Calculated properties

monoclinic Sc2InAlN4 (Cm, #8); PET-OMat-S (machine-learned potential); minimum optical phonon frequency ω_min at the Γ point (imaginary modes negative): 145.0 cm-1
rhombohedral NaIrSe2 (R3m, #160); PBEsol; electron band mass: 0.26 m_0
monoclinic Ta3NbAs4S4 (Pm, #6); HSE03; calculated band-gap energy: 0.00 eV
trigonal VTe2 (P-3m1, #164), under +1.2% shear between [1-100] and [0001]; r2SCAN+D3(BJ) (remark: doubtful: the cells may be in different spin or electronic states, so their differences needn't come from the stated change; without LO-TO splitting); highest phonon wavenumber at q = 0 (without LO–TO splitting): 265 cm-1
orthorhombic Cr2Ir (Cmcm, #63); PBEsol; electronic DOS in a window of about ±0.2 eV centered on the Fermi energy: 1.188 states/eV per atom
trigonal CsYBiH (P3m1, #156); SCAN0; calculated band-gap energy: 3.32 eV
orthorhombic Ta2NbWRu2 (Cmmm, #65), ε_[001] = -1.5%, uniaxial; r2SCAN; atomic volume: 16.0 Å3/atom
monoclinic VH4O2BrCl (Cm, #8); SevenNet-0 (machine-learned potential) (remark: not the ground state; doubtful: it relaxed to a cell whose proportions differ from the given one's by over 8%); atomic volume: 14.4 Å3/atom
hexagonal LaCu (P63/mmc, #194), keeping the LaIr lattice; HSE06; electronic DOS in a window of about ±0.2 eV centered on the Fermi energy: 1.064 states/eV per atom
orthorhombic HfGeO4 (Cmmm, #65), (001) in-plane biaxial strain of +3%; vdW-DF-cx; strain-induced change in total energy: 22.32 meV per atom; ⟨σ∥⟩ (tension positive): 10.61 GPa
CdMgSSe (R3m), -0.75% biaxial strain in the (0001) plane; r2SCAN; atomic volume: 25.5 Å3/atom
tetragonal MgCd2HgTe4 (P-42m, #111); optB86b-vdW; maximum zone-centre phonon frequency ω_max of the modelled cell: 245.7 cm-1; energy relative to the composition-weighted average of MgCd3Te4 and MgHg3Te4 in their P-43m forms: 1.472 meV per atom